compound	symmetry	case	experiment	functional	calculated VBM–CBM gap [eV]
AsCuGa2S2	#119	-	-	DD-RSH-CAM with spin-orbit coupling	1.44
Ca3Al2O6 (tricalcium aluminate)	#167	-	-	HSE	5.14
Ga2Ge2O7	#14	-	-	r²SCAN	3.25
Ba4Bi3KO	#140	-	-	HSE	1.31
spinel cadmium ferrite	#227	-	band gap = 2.3 eV (n-type electrode)	HSE	3.41
AsCa2NZn	#123	-	-	HSE	0.00
MoO6Sr3	#36	-	-	HSE	2.80
O8SnTi3	#65	-	-	DD-r²SCANH with spin-orbit coupling	3.65
InLiO4Si	#62	-	-	HSE	5.08
AsTeSe2	P1	-	-	an optimally tuned hybrid with spin-orbit coupling	1.04
Mg2CdZnS4	Pmn21	-	-	HSE	3.59
Ag3K3P2	#166	-	-	r²SCAN+rVV10	1.34
KP3Rb	#69	-	-	G0W0 with spin-orbit coupling	1.97
Ga2GeTe	#122	-	-	HSE	1.13
GeSe4Zn2	#121	-	-	G0W0 with spin-orbit coupling	2.75
Zn2GeS4	I-4	start: r²SCAN	-	GW (G₀W₀@r²SCAN)	3.56